LAK on r²SCAN geometries predicts that an O atom (bonded to 1 In and 2 Ga; to 2 In and 2 Ga without the defect; 3.96 Å from the defect) at interstitial H (charge -1; as H on metal; nearest metals Zn at 1.7 Å, Ga at 1.8 Å, Zn at 2.2 Å, Ga at 2.9 Å and Ga at 3.1 Å) in low-density non-crystalline InGaZnO₄ (mass density 5.53 g/cm³) (remark: such values missed their lab check; a learned potential made the glass; usually not the lowest form at this charge) has a quadrupole coupling C_Q of ¹⁷O of 4.27 MHz.

r²SCAN on r²SCAN+rVV10 geometries gives one H2 molecule in P2O5-SiO2 glass with an atomic ratio Si:P of 8:1 (model composition Si₃₂P₄O₇₄) (remark: not checked against measurements; the glass is a bond-switching model) a solution energy at the lowest site (from the free gas, negative if bound, median over 5 cells) of -0.04 eV.

rev-vdW-DF2 predicts that the reaction Mo((CH3)3CN)2(N(CH3)2)2* → Mo(CH3C(CH2)(CH3)N)((CH3)3CN)(N(CH3)2)2* + H* on Mo/N-terminated β-Mo2N(001) (remark: this method puts whole depositions too far uphill) has a reaction energy (each species adsorbed separately) of -0.19 eV.

r2SCAN gives an O atom (bonded to 4 Zn; 2.95 Å from the defect) at an O vacancy holding one H (charge +1; as H on metal; the missing O was bonded to 1 Ga and 2 Zn; nearest metals Ga at 1.8 Å, Zn at 1.9 Å, Zn at 2.3 Å, Zn at 2.6 Å and Ga at 3.3 Å) in amorphous indium gallium zinc oxide with an atomic ratio of In:Ga:Zn = 1:3:6 (remark: such values missed their lab check; a learned potential made the glass) a quadrupole coupling C_Q of ¹⁷O of 2.39 MHz and a field-gradient asymmetry η of 0.83.

BEEF-vdW on rescaled rev-vdW-DF2 geometries gives Ni in place of one Ru atom 2.1 Å below the Ru(0001) surface (remark: the same calculation in rev-vdW-DF2 missed its lab check on pure metals) a substitution energy (Ni taken from ferromagnetic solid Ni, Ru returned to solid Ru) of 0.45 eV and a segregation energy (from the like site 4.2 Å deep, negative if this site is favored) of 0.13 eV.

RPBE//rev-vdW-DF2 predicts that ZnF₂ on the (110) surface of molybdenum (remark: the same calculation in rev-vdW-DF2 missed its lab check; an adsorbate has partly split; some starts fell apart, so it may be short-lived) has an adsorption energy (negative if bound) of -1.88 eV and a formation energy (against Zn(s), HF(g) and H2(g)) of -1.72 eV.

CCSD(T)//PBE0-D3(BJ) predicts that the gas-phase reaction SbMe2 → SbMe + Me has a bond dissociation enthalpy at 298 K of 219.4 kJ/mol.

transition-state theory on r²SCAN+rVV10 predicts that the etch step (*Si)GeHCl2 + H2O(g) → *SiH + GeHCl2(OH)(g) (H2O breaking the last Ge-Si back bond) on Si(111):H (1 H per top Si) (1.15 nm² surface cell) (remark: this method missed its lab check on barriers) has a log10 of the rate of crossing the barrier in s⁻¹ (from the gas at 1 Torr, per free site, 25 °C) of -26.7, a log10 of the rate of crossing the barrier in s⁻¹ (from the gas at 1 Torr, per free site, 250 °C) of -14.3, a log10 of the rate of crossing the barrier in s⁻¹ (from the gas at 1 Torr, per free site, 600 °C) of -7.6, a log10 of the rate constant of crossing the barrier in s⁻¹ (from the adsorbed state, 25 °C) of -21.8, a log10 of the rate constant of crossing the barrier in s⁻¹ (from the adsorbed state, 250 °C) of -7.9 and a log10 of the rate constant of crossing the barrier in s⁻¹ (from the adsorbed state, 600 °C) of -0.6.

r²SCAN-D4//ωB97X-D3(BJ) predicts that gaseous P(O)H (name: hydridooxophosphorus) (remark: not checked against measurements) has a vertical ionization energy of 10.15 eV, an adiabatic ionization energy of 10.10 eV, a vertical electron affinity of 1.13 eV, an adiabatic electron affinity of 1.28 eV and an anion vertical detachment energy of 1.33 eV.

RPBE on rescaled r²SCAN geometries gives a free-standing 1.12 nm thick (111) film of RuAl in Pm-3m (13 atomic layers, both faces Al-terminated) (remark: this method missed its lab check on elements' work functions) a work function of 4.42 eV.

PBEsol (partly with r²SCAN force constants) + T-matrix and Boltzmann transport predicts that a Sb substitutional (Sb_C) in diamond (carbon) (uncharged, spin moment 1 μB per defect, 1e20 defects per cm³) (remark: the same calculation in r2SCAN missed its lab check; leaves out scattering by the defect's spin or reorientation; rough, as its electronic state depends on the k-points; the force constants are rough; sensitive to a small gap between the defect's levels) has a lattice thermal conductivity at 300 K (free paths limited by boundaries to 20 nm) of 62.2 W/(m K), a lattice thermal conductivity at 300 K (free paths limited by boundaries to 100 nm) of 161 W/(m K) and a lattice thermal conductivity at 300 K (free paths limited by boundaries to 1000 nm) of 279 W/(m K).

CCSD(T)//ωB97X-D3(BJ) gives the gas-phase ion-pair formation e⁻ + GeCl(NMe2) → GeCl⁺ + NMe2⁻ + e⁻ (remark: not checked against measurements) a thermochemical threshold energy at 0 K of 10.29 eV.

HSE06-D3(BJ)//r²SCAN+rVV10 gives the etch step (*O)3SiF + FNO(g) → (*O)2SiF2 + *ONO (FNO breaking the Si-O back bond) on amorphous SiO₂ with a surface OH concentration of 4.1 × 10¹⁴ cm⁻² (at the Si atom initially bonded to one F (1.58 Å) and three O (1.60, 1.61, 1.63 Å), 1.60 Å bond cleaved, 1.45 nm² surface cell) (remark: one patch of a glass that a learned potential made; one site of one small amorphous model; the reference surface relaxed to a lower form; the surface is metastable, as it has a lower form) a calculated gap of the thin slab with its surface states (before the step) of 7.35 eV, a highest occupied level of the slab (before the step, relative to vacuum) of -9.27 eV, a lowest unoccupied level of the slab (before the step, relative to vacuum) of -1.92 eV and a calculated gap of the thin slab with its surface states (with the products adsorbed) of 4.84 eV.

B3LYP-D4/C-PCM with no outer waters gives the monocation [Pb(H₃SiO₄)(H₂O)₃]⁺ in water solution (distorted seesaw, singlet, ligand bound by 1 O, protonated at O ×3; ligand, in any protonation state: silicate) a bond length from Pb to the ligand's O of 2.258 Å, a shortest bond length from Pb to water of 2.527 Å and a longest bond length from Pb to water of 2.621 Å.

ωB97M-V/SMD//B3LYP-D4 predicts that the first transition state in the aqueous cleavage of the Si-Cl bond of Si(OSiH3)3-Cl (a cluster model of SiO2 with leftover Cl) by F⁻ (3 further explicit waters, etchant at 1 mol/L, associative path; at this point: Si-F forms) has a Si-Cl Wiberg bond order (bond to the leaving group) of 0.75, an intrinsic atomic orbital charge on the central Si of 1.77 e, an intrinsic atomic orbital charge on the leaving Cl of -0.44 e and a Si-F Wiberg bond order (forming bond) of 0.14.

HSE06 (partly with r²SCAN force constants) + T-matrix and Boltzmann transport gives a vacancy on Be's site in wurtzite BeO in P63mc (charge -2, no free-carrier scattering, 1e20 defects/cm³, averaged over directions) (remark: the same calculation in r2SCAN missed its lab check on dopants that give free carriers; the defect's scattering is probably a little low; a lower structure may have been missed; this charge state may not be the stable one) a reduction of the lattice thermal conductivity at 300 K of 50 % and an added thermal resistivity at 300 K of 2.6 m K/kW.

ωB97M-V//ωB97X-D3(BJ) predicts that the gas-phase dissociation AsMe2(NCO)⁻ (in loosely held pieces) → AsMe2⁻ + NCO (remark: not checked against measurements) has a dissociation energy at 0 K of 3.23 eV.

r²SCAN-D4//ωB97X-D3(BJ) gives the gas-phase adduct of MoCl₄ with SiH₄ preceding the silylation step that forms Mo(SiH₃)Cl₃ and HCl (spin multiplicity 3) (remark: not checked against measurements) an enthalpy at 298 K relative to the separated reactants of -6.0 kJ/mol.

harmonic transition-state theory on optB88-vdW//rev-vdW-DF2 gives adsorbed TaI₂ + adsorbed H → adsorbed TaI + adsorbed HI on Si-terminated TaSi₂(101̄2) (remark: the same calculation in rev-vdW-DF2 missed its lab check on barriers; the surface itself rearranges) a log10 of the forward rate constant in s⁻¹ (200 °C, per site at unit coverages) of -2.9, a log10 of the forward rate constant in s⁻¹ (300 °C, per site at unit coverages) of -0.1 and a log10 of the forward rate constant in s⁻¹ (400 °C, per site at unit coverages) of 2.0.

r²SCAN on r²SCAN+rVV10 geometries predicts that one Kr atom in a-SiCN:H (21 at.% H, Si₄₆N₃₂C₂₆H₂₈) (migration bottleneck in a single cell, within a ring of 11 Si, 5 C and 6 N, nearest atom of the unperturbed glass 1.73 Å from the center, Kr–H the shortest contact at 2.34 Å) (remark: not checked against measurements; the glass is a bond-switching model; counted from a lower form of the glass) has a barrier to diffusion (highest point of the easiest path through the glass, relative to the lowest site) of 1.40 eV.

transition-state theory on ωB97M-V//r²SCAN+rVV10 predicts that the reaction O-[C4H12NSi]* + HfCp(NMe2)3 → O-Hf(C5H5)(NMe2)2* + [C4H12NSi]NMe2 (HfCp(NMe2)3 = (cyclopentadienyl)tris(dimethylamido)hafnium) at a full inhibitor layer of bis(dimethylamino)dimethylsilane (bound by SiMe2(NMe2)2 + H* → SiC4H12N* + C2H7N; 1.7 per nm²), less one molecule per cell, on amorphous HfO₂ with 6.7×10¹⁴ OH/cm² (supercell area 1.19 nm², p_gas = 10 Pa) (remark: not checked against measurements; from a constrained structure, not a true saddle; one patch of a glass that a learned potential made; with estimated vibrations) has a log10 of the net rate per site in s⁻¹, ignoring competing reactions (150 °C) of -15.7, a log10 of the net rate per site in s⁻¹, ignoring competing reactions (250 °C) of -12.0 and a log10 of the net rate per site in s⁻¹, ignoring competing reactions (350 °C) of -11.2.

harmonic transition-state theory on rev-vdW-DF2 predicts that the bond-breaking step that turns adsorbed SiHCl₃ into adsorbed SiHCl₂ plus chlorine adatom on Ni/Si-terminated NiSi(111) (remark: this method missed its lab check on barriers; a lower path, on which other bonds change too, may exist) has a log10 of the forward rate constant in s⁻¹ (200 °C) of 5.7, a log10 of the forward rate constant in s⁻¹ (300 °C) of 6.9, a log10 of the forward rate constant in s⁻¹ (400 °C) of 7.7, a log10 of the backward rate constant in s⁻¹ (300 °C, per site at unit coverages) of -5.0 and a log10 of the reaction probability per collision from the gas (300 °C) of -5.8.

HSE06 gives an As–F defect pair (As_Si–F_C) in 4H-carborundum (most stable geometry for each charge state) (remark: not checked against measurements) a transition level above the valence band top at a hydrostatic volume change of -1.5% (+1/0) of 2.492 eV, a transition level above the valence band top at a hydrostatic volume change of +1.5% (+1/0) of 2.490 eV, a transition level above the valence band top at -1% strain under uniaxial stress along [100] in the most favourable orientation (+1/0) of 2.216 eV and a transition level above the valence band top at +1% strain under uniaxial stress along [100] in the most favourable orientation (+1/0) of 2.483 eV.

PBE0-D3(BJ)//ωB97X-D3(BJ) predicts that the gas-phase dissociative electron attachment e⁻ + Te(SiMe3)F → TeF⁻ + SiMe3 (remark: not checked against measurements) has a thermochemical threshold energy at 0 K of 0.72 eV.